Computed values

In substituting for Ir in IrNi7 [Fm-3m] (1 in 4) was studied in GGA-PBEsol, where its substitution energy E_sub equals -0.1 eV. Within r²SCAN, a neutral missing Pt atom (site 2 of 2) in RuPt4NiGe4 (ruthenium platinum nickel germanide) [Amm2, orthorhombic] (30-atom supercell, referenced to the pure elements) is found to have a ΔEf of 1.2 eV. intermetallic Ag3Al4 [R-3m, rhombohedral] was studied in r²SCAN, where its lattice parameter a equals 2.939 Å, its lattice constant c equals 46.18 Å, its theoretical density equals 6.225 g/cm³, its average nearest-neighbour interatomic distance equals 2.743 Å and its minimum interatomic distance equals 2.729 Å. Within HSE12, neutral B at an interstitial site in intermetallic Mo7Ag [P4/mmm, tetragonal] (calculated in a cell of 32 atoms) is found to have a density of states N(E) averaged over approximately EF ± 0.4 eV of 0.538 states/eV per atom. ordered Ba0.5Sr0.5Cd0.5Hg1.5 [R3m, rhombohedral] was studied in PET-OMAD-S (machine-learned potential), where its polycrystalline shear wave velocity equals 1.072 km/s and its ΘD (elastic) equals 119.0 K. Sb replacing Sn (site 2 of 4) in TaSn4S6Se4 [P3m1, trigonal] (on 1 of 12 sublattice sites) was studied in rev-vdW-DF2, where its density of states N(E) averaged over approximately EF ± 0.4 eV equals 0.228 states/eV per atom. intermetallic Ti4V2PdAu [Pm, monoclinic] was studied in PET-OMAD-S (machine-learned potential), where its atomic volume equals 15 Å³/atom. Within HSE, a (11-20) slab of intermetallic AuAg3In [R3m, rhombohedral] (7.4 Å thick film) is found to have a calculated bandgap of 0.0 eV.